First-principles data

According to optB88-vdW, the (100) surface of LaRuGe3 in I4mm (6.6 Å film) has a WF of 4.03 eV.
At the HISS+SOC level, a (110) slab of InMgPt (approx. thickness 11 Å, Ga instead of the outermost In) shows a WF of 3.86 eV.
At the GGA-PBEsol level, the (100) surface of La2Ni2In in P4/mbm (11.3 Å film) shows a WF of 2.73 eV.
At the DFT-LDA level, an IrPtRh2(1 1 0) slab in P4/mmm (5.7 Å thick film) shows a WF of 5.36 eV.
According to GGA-PBEsol, a (101) slab of AlHf5Pb2 (thickness: approx. 7 Å) has a WF of 3.76 eV.
According to r²SCAN, a C5Hf6O(0 1 0) slab in C2/m (9.8 Å thick film) has a WF of 3.64 eV.
At the r²SCAN level, the (10-10) surface of ScRhAs in P-62m (11.4 Å film) shows a WF of 3.54 eV.
At the HSE level, a RhSnZn(1 1 0) slab in F-43m (8.6 Å thick film) shows a WF of 4.37 eV.